Computed values

We ran DFT-HSE06 on CdSnSeTe (space group Amm2) and found that its calculated VBM–CBM gap is 0.00 eV.

We ran DFT-r2SCAN on Na2Mn3Cl8 (space group R-3m) (spins parallel) and found that its calculated VBM–CBM gap is 3.05 eV.

When Ge$_2$SnSSe$_2$ (space group C2) (ordering with C2 symmetry, 50% of pairs unlike) is calculated with DFT-HSE06, the calculated VBM–CBM gap is 0.36 eV.

When Sr$_2$UNiO$_6$ (space group Fm$\bar{3}$m) is calculated with HSE12s, the calculated VBM–CBM gap is 3.78 eV.

We ran HSE06+D3 on W2MoSe4Te2 (space group P3m1) (+1.5% biaxial strain in the (0001) plane) and found that its calculated VBM–CBM gap is 1.15 eV.

We ran TPSS on NbAsP (space group P2/c) and found that its calculated VBM–CBM gap is 0.00 eV.

We ran DFT-HSE06 on V4Mo3Ru2 (space group P-3m1) (at 8 GPa) and found that its calculated VBM–CBM gap is 0.00 eV.

We ran DFT (LDA) on C$_{42}$H$_{24}$N$_{16}$O$_2$ (space group P$\bar{1}$) (remark: doubtful: the gap is so narrow that the bands may be crossed or inverted) and found that its calculated VBM–CBM gap is 0.04 eV.